First-principles data

crystal, space group, case, functional, result
Sr3Hf2TiO9, P-3m1, conduction electrons, HSE06 + spin-orbit coupling, "S (900 K, doping 1e+18 cm⁻³) -743 μV/K; S (900 K, doping 1e+19 cm⁻³) -545 μV/K; S (900 K, doping 1e+20 cm⁻³) -349 μV/K; S (900 K, doping 1e+21 cm⁻³) -167 μV/K"
Cs2V5O13, I4mm, -, r2SCAN+U, calculated smallest valence-to-conduction band separation at the same k-point 1.49 eV